Calculated properties

Compound	System	Theory	Remark	Distance from Li to Si (the 3rd nearest Si among the neighbors of Li and of its starting site) [Å]	Stretching force constant between Li and Si (the 3rd nearest Si among the neighbors of Li and of its starting site) [eV/Å²]	Distance from Li to Si (the 4th to 6th nearest Si among the neighbors of Li and of its starting site) [Å]	Stretching force constant between Li and Si (the 4th to 6th nearest Si among the neighbors of Li and of its starting site) [eV/Å²]	Distance from Li to Si (the 7th nearest Si among the neighbors of Li and of its starting site) [Å]	Stretching force constant between Li and Si (the 7th nearest Si among the neighbors of Li and of its starting site) [eV/Å²]
4H-silicon carbide	Li at the C position, 4H phase, k site of the C sublattice, net charge -1, off-center relaxation of Li to a vacancy–interstitial-type geometry	DFT (PBEsol)	from a small supercell, whose images affect the defect strongly	2.20	5.5	2.43	2.9	2.81	0.8